Calculated properties

* SnIn<sub>2</sub>GeN<sub>4</sub> (I-42m): LDA density of states within about 0.2 eV of the Fermi level 0.112 states/eV per atom
* RhPdZnAl (P4mm), keeping the RhPdZnGa lattice: r²SCAN density of states within about 0.2 eV of the Fermi level 0.284 states/eV per atom, mean Fermi velocity 6.354 10⁵ m/s, Drude plasma energy (mean over directions) 5.441 eV, Drude plasma energy (in the basal plane) 5.823 eV, Drude plasma energy (along c) 4.582 eV, resistivity times mean free path, ρλ (mean over directions) 14.04 10⁻¹⁶ Ω m²
* B33 HfNi: r²SCAN density of states within about 0.2 eV of the Fermi level 0.581 states/eV per atom, mean Fermi velocity 3.569 10⁵ m/s, Drude plasma energy (mean over directions) 3.877 eV, resistivity times mean free path, ρλ (mean over directions) 14.62 10⁻¹⁶ Ω m²
* Ir3CuAl4 (P4/mmm): optPBE-vdW density of states within about 0.2 eV of the Fermi level 0.233 states/eV per atom
* LaNi<sub>4</sub>Zn<sub>2</sub> (I4/mmm): AM05 density of states within about 0.2 eV of the Fermi level 0.741 states/eV per atom
* Y<sub>2</sub>Fe<sub>2</sub>CSi<sub>2</sub> (C2/m), 1.5 GPa: optB88-vdW density of states within about 0.2 eV of the Fermi level 0.472 states/eV per atom
* CsVTe<sub>3</sub> (C222<sub>1</sub>), keeping the CsVSe<sub>3</sub> lattice: r²SCAN density of states within about 0.2 eV of the Fermi level 0.243 states/eV per atom
* MgCuAl (Cmcm): LDA density of states within about 0.2 eV of the Fermi level 0.285 states/eV per atom
* Zr6AgGa (Pm-3): PBEsol density of states within about 0.2 eV of the Fermi level 0.913 states/eV per atom, shear modulus (Hill average) 56.91 GPa, Young's modulus (Hill average) 146.0 GPa, elastic constant C11 212.3 GPa, elastic constant C12 61.62 GPa, elastic constant C44 47.11 GPa
* NiAs-type ScTe: PBEsol density of states within about 0.2 eV of the Fermi level 0.797 states/eV per atom
* MgScCuZn (F-43m): optPBE-vdW density of states within about 0.2 eV of the Fermi level 0.569 states/eV per atom, mean Fermi velocity 5.176 10⁵ m/s, shear modulus (Hill average) 39.48 GPa, Young's modulus (Hill average) 100.3 GPa, elastic constant C11 102.2 GPa, elastic constant C12 58.15 GPa
* LaCu<sub>2</sub>Si<sub>3</sub> (P6/mmm): optB86b-vdW density of states within about 0.2 eV of the Fermi level 0.314 states/eV per atom
* W<sub>3</sub>Mn (Cmmm): LDA density of states within about 0.2 eV of the Fermi level 0.731 states/eV per atom, mean Fermi velocity 4.443 10⁵ m/s, spin polarisation near the Fermi level 34.30 %, largest spin moment on one atom 1.687 μB
* TiRu2CN2 (Cm): PBEsol density of states within about 0.2 eV of the Fermi level 0.553 states/eV per atom, Drude plasma energy (mean over directions) 2.696 eV, resistivity times mean free path, ρλ (mean over directions) 17.83 10⁻¹⁶ Ω m²
* MgAg<sub>2</sub>SbS<sub>4</sub> (I-42m), keeping the MgCu<sub>2</sub>SbS<sub>4</sub> lattice: vdW-DF3-opt1 density of states within about 0.2 eV of the Fermi level 0.332 states/eV per atom
* ScCdGaAl (Pmmm), on the lattice of ScZnGaAl: PBEsol density of states within about 0.2 eV of the Fermi level 0.301 states/eV per atom, mean Fermi velocity 7.583 10⁵ m/s
* Sc<sub>2</sub>TaNbGe<sub>2</sub> (P-4m2): LAK density of states within about 0.2 eV of the Fermi level 0.888 states/eV per atom
* NbRuZn (P63/mmc): WC density of states within about 0.2 eV of the Fermi level 1.276 states/eV per atom
* Ti5Ni3 (P4/mmm): vdW-DF3-opt2 density of states within about 0.2 eV of the Fermi level 1.094 states/eV per atom
* AuSn<sub>2</sub> (Pnnm): BEEF-vdW (remark: doubtful: it relaxed to a cell whose proportions differ from the given one's by over 8%) density of states within about 0.2 eV of the Fermi level 0.386 states/eV per atom
* YAg<sub>4</sub>In (F-43m): optB88-vdW (remark: doubtful: the average over energy may be far from the value at the Fermi level itself, and can even change the other way) density of states within about 0.2 eV of the Fermi level 0.161 states/eV per atom
* TaNi<sub>5</sub> (C2/m): r²SCAN density of states within about 0.2 eV of the Fermi level 0.782 states/eV per atom
* InGa (P-6m2): PBEsol density of states within about 0.2 eV of the Fermi level 0.443 states/eV per atom, mean Fermi velocity 13.78 10⁵ m/s, shear modulus (Hill average) 2.53 GPa, Young's modulus (Hill average) 7.46 GPa, elastic constant C11 48.51 GPa, elastic constant C12 46.43 GPa
* HfZr<sub>2</sub> (P-62m): r²SCAN density of states within about 0.2 eV of the Fermi level 0.798 states/eV per atom